Task: estimate the r2SCAN result for Sb-for-Si substitution at the Ti(0001)/Si-terminated CoSi$_{2}$(111) CSL interface (on the Si site 0.2 Å from the interface, 1 solute atom per 0.86 nm², 7:12 surface cell match, 10.9° rotation, Ti strained by -2.2% and -2.2%) (remark: not checked against measurements; an idealized interface, with no sites tried inside the Ti; the partner has distorted; the host has moments that may be an artifact; the interface was relaxed in a higher electronic state).
Answer: energy change on moving the solute from a substitutional site in bulk CoSi$_{2}$ to the segregation site -0.55 eV

Q: What does RPBE//r2SCAN+rVV10 give for the reaction GaCl3(g) → GaCl2* + Cl* (dissociative adsorption; GaCl2 goes to the In atom and Cl to the N atom) at two top atoms that face each other across a trough (bare In and bare N) on clean InN(10-10) (1.61 nm² cell) (remark: not checked against measurements; a carrier lies partly on the slab's underside)?
A: The reactant adsorption energy (negative if bound) is -2.13 eV and the reaction energy from separated reactants to product is -0.21 eV.

Task: estimate the HSE06 ΔSCF on r2SCAN+rVV10 geometries result for a surface Si atom (bonded to 3 N, and to O of the adsorbate; 0.2 Å below the adsorbate-free surface's top heavy atom) beside reacted Mo(CO)6 (split into C5MoO5 (on N and Si) and CO (on N and Si)) on clean β-Si$_{3}$N$_{4}$(0001) surface (θ = 0.67 nm⁻²) (remark: its lab check passed, but had no case like this; the surface is metastable, as it has a lower form; other products may be lower).
Answer: E$_{B}$(Si 2p3/2) (adsorbate-free surface E$_{vac}$ = 0, calibrated to one experimental line) 108.11 eV and silicon 2p3/2 core-electron binding energy shift (ΔCEBE) from the same level in the substrate 1.30 eV

Q: What does PBEsol give for Nb/Nb(100), single adatom (remark: the same calculation in r2SCAN+rVV10 missed its lab check on barriers)?
A: The ΔE$_{hop}$, easy direction is 0.876 eV.